Computed values

According to r2SCANh, Sr₁₆Sn₇TeO₃₂ (P2/m) has a magnetic moment per atom of 0.00 μB/atom.